| Formula | System | Functional | Remark | Result |
|---|---|---|---|---|
| a-InGaZnO4 (cooling rate 270 K/ps) | O atom (bonded to 2 In, 1 Ga and 1 Zn at 2.00 to 2.45 Å), defect-free, quenched sample 8 | r2SCAN with semicore states | such values missed their lab check; a learned potential made the glass | C_Q(¹⁷O) 2.70 MHz |
| SiO2 (amorphous, surface OH: 4.1 nm⁻²) | band of the Si-O stretch of OH bonded to Hf and Si (one mode per cell) at the reacting site before the step O-H* + O-HfCl3* → (O)2HfCl2* + HCl (earlier: HfCl4 binds at O-H and loses Cl as HCl), 1.5 nm² cell | rev-vdW-DF2 | not checked against measurements; one small patch, and a learned potential made the glass | out-of-plane IR intensity per cell 15 km/mol |